Simulation summary

crystal  space group  theory  electron band mass [m_e]
PbGe3Se4  Pm, monoclinic  GLLB-SC  0.47